With r²SCAN+U+rVV10, we obtain for K2MnI4 (space group P21/m, monoclinic) an energy of formation of -1.31 eV per atom.

With r²SCAN+U, we obtain for SrCrSiO4 (space group C2/c, monoclinic) an energy of formation of -2.89 eV per atom.

Calculations on LuSc2Te2Br5 (space group P-1, triclinic) with r²SCAN+D4 yield an energy of formation of -1.80 eV per atom.

Calculations on Ba2TiVO6 (space group P4/mmm, tetragonal) with r2SCAN yield an energy of formation of -3.17 eV per atom.

With r2SCAN, we obtain for Be4In3Al5S16 (space group P1) an energy of formation of -1.10 eV per atom.

Calculations on LaIrSi (space group P4/nmm, tetragonal) (no spin) with PBE yield an energy of formation of -0.93 eV per atom.

In experiments on Mn2TiO4 (tetragonal, P4122), the formation enthalpy is -1750 kJ/mol (298 K). With r²SCAN+U, we obtain for Mn2TiO4 (space group Imma, orthorhombic) an energy of formation of -2.57 eV per atom.

With r²SCANh, we obtain for NaAg3TiS4 (space group P-43m, cubic) an energy of formation of -0.87 eV per atom.

With r2SCAN, we obtain for K2BiTaO6 (space group Cmmm, orthorhombic) an energy of formation of -2.06 eV per atom.

With r²SCAN+rVV10, we obtain for BaCr2Te2 (space group I4/mmm) an energy of formation of -0.82 eV per atom.

With r2SCAN, we obtain for Ru2As (space group Pnma) an energy of formation of -0.08 eV per atom.

Calculations on LaRh3 (space group R-3m, rhombohedral) with PBE yield an energy of formation of -0.51 eV per atom.

Calculations on Ra2ZrTiO6 (space group Pmm2, orthorhombic) with r²SCANh yield an energy of formation of -3.42 eV per atom.

With PBE, we obtain for Co2SbAs3 (space group P-1, triclinic) an energy of formation of -0.27 eV per atom.

With r2SCAN, we obtain for ZnPS3 (space group P42, tetragonal) an energy of formation of -0.45 eV per atom.

With r2SCAN, we obtain for USi2B2 (space group C2/m) an energy of formation of -0.25 eV per atom.

With r2SCAN, we obtain for PbMoO(BO3) (space group Pmc21, orthorhombic) an energy of formation of -1.95 eV per atom.

With r2SCAN, we obtain for Mn2NbVO6 (space group R3, rhombohedral) an energy of formation of -2.47 eV per atom.

With r²SCAN+U+rVV10, we obtain for FeWCl6 (space group R3, rhombohedral) an energy of formation of -1.03 eV per atom.

Calculations on Li3PS4 (space group Cmc21, orthorhombic) with r²SCAN+rVV10 yield an energy of formation of -1.04 eV per atom.

With r2SCAN, we obtain for TlAuS2 (space group Cmcm, orthorhombic) an energy of formation of -0.19 eV per atom.

With r2SCAN, we obtain for La3Mg4Ag2 (space group P-62m, hexagonal) an energy of formation of -0.19 eV per atom.

With r²SCAN+rVV10, we obtain for Ba2Tb2(CN2)5 (space group Cmcm, orthorhombic) an energy of formation of -0.92 eV per atom.

Calculations on RbGeI3 (space group P212121, orthorhombic) with r²SCAN+rVV10 yield an energy of formation of -0.89 eV per atom.